DFT results

AuCrO2 (C2/m), neutral Cr-on-Au antisite, 32-atom cell
functional: LDA
total magnetization of the cell: 5 μ_B

K2NaLiAu4S4 (Imm2)
functional: GGA-PBE
remark: doubtful
hole conductivity effective mass (directional harmonic mean): 1.052 mₑ

TaTi₃Si₄ (Pmmm, no. 47), tungsten-for-tantalum substitution (W(Ta)), 1 of 4 replaced
functional: LDA
remark: doubtful: it includes the strain energy of another functional's geometry
substitution energy E_sub: 0.66 eV

PdTeSe (P3m1, no. 156), sulfur-for-selenium substitution (S(Se)), 1 of 9 replaced
functional: LDA
substitution energy E_sub: 0.00 eV

Mg2Zn2S3Se (P3m1), (11-20) surface, 5.9 Å film
functional: GGA-PBEsol
ionization potential: 5.93 eV

A15 Mo₃Pt (Pm3̄n, no. 223)
functional: rev-vdW-DF2
density of electronic states g(E) within roughly 0.4 eV on either side of the Fermi level: 0.975 states/eV per atom

NiSi (Pmmn, no. 59), neutral silicon vacancy (V(Si)), calculated in a cell of 32 atoms
functional: GGA-PBEsol
density of electronic states g(E) within roughly 0.4 eV on either side of the Fermi level: 0.231 states/eV per atom

zinc-blende InP (F-43m), (110) surface, 16.9 Å film
functional: GGA-PBEsol
remark: doubtful: it includes the strain energy of another functional's geometry
surface energy σ: 0.68 J m-2
measured: surface energy = 0.86 J/m² ((110) face, fracture surface energy)

6H-CdI₂ (P3̄m1, no. 164), two-dimensional structure, layer count 2
functional: PBE+D3(BJ)
mean nearest-neighbour distance: 3.000 angstrom
thickness d from the bottommost to the topmost atom: 10.32 angstrom
average interlayer spacing: 6.847 angstrom

2H delafossite AgAlO₂, chlorine-for-oxygen substitution (Cl(O)), 1 of 16 replaced
functional: r2SCAN+D4
remark: doubtful: it includes the strain energy of another functional's geometry
substitution energy E_sub: 4.40 eV

CoPtNi₂Si₄ (Pm, no. 6), gallium-for-silicon substitution (Ga(Si)) (site 2 of 4), 25% Ga doping
functional: r²SCAN
a-axis length: 5.230 angstrom
b lattice parameter: 3.340 angstrom
unit-cell edge length c: 5.937 angstrom
average distance from the dopant site to its 8 nearest neighbors: 2.504 angstrom
ΔV/V (per-atom volumes): 2.772 %

ZrTiSe₂Te₂ (Pm, no. 6), two-dimensional structure, 1 ML
functional: r²SCAN
remark: doubtful: it includes the strain energy of another functional's geometry
formation energy from the elements: -1.15 eV per atom

PtAgCu₃ (R3m, no. 160), (112̄0) surface, 8.2 Å thick
functional: GGA-PBE
remark: doubtful
density of electronic states g(E) within roughly 0.2 eV on either side of the Fermi level: 0.473 states/eV per atom

CaCdMo₂O₈ (I4̄, no. 82), tantalum-for-molybdenum substitution (Ta(Mo)) (site 2 of 2), 1 of 4 replaced
functional: PBEsol+U
total magnetization of the cell: 1 μ_B
highest spin moment of any atom: 0.132 μ_B

MgCuAl2 (Cmcm), (001) surface, 7.1 Å film
functional: r²SCAN
density of electronic states g(E) within roughly 0.2 eV on either side of the Fermi level: 0.490 states/eV per atom

Zr2TaTiSi8 (C222)
functional: GGA-PBEsol
mean atomic volume: 15.1 Å3/atom

SbAsP2 (P1), sheet, 2 layers
functional: PBE+D3
remark: doubtful
CBM depth below vacuum: 3.67 eV

TiNbO4 (Cmmm), (010) surface, 6.8 Å film
functional: r²SCAN
surface energy σ: 0.71 J m-2

t-ZrO₂, (100) surface, 9.0 Å thick
functional: r²SCAN
ionization potential: 5.32 eV

BiSbSeTe₂ (R3m, no. 160), two-dimensional structure, layer count 3
functional: PBE+D3(BJ)
mean nearest-neighbour distance: 2.977 angstrom
thickness d from the bottommost to the topmost atom: 26.95 angstrom
average interlayer spacing: 9.819 angstrom

ZrTi (P-3m1), (10-10) surface, 7.9 Å film
functional: optB86b-vdW
WF: 4.00 eV

HfNbCN (R3m, no. 160), (112̄0) surface, 4.8 Å thick
functional: PET-OMAD-S (machine-learned potential)
surface energy σ: 3.16 J m-2

orthorhombic SiS2 (Ibam), Sb substituting for S, 1 in 24
functional: HSE06@PBE
remark: doubtful
computed widest gap in the density of states around E_F: 1.500 eV

SnSi₅C₆ (P3m1, no. 156), neutral hydrogen at an interstitial site (Hᵢ), calculated in a cell of 48 atoms
functional: GGA-PBEsol
maximum atomic displacement in the host lattice: 0.179 angstrom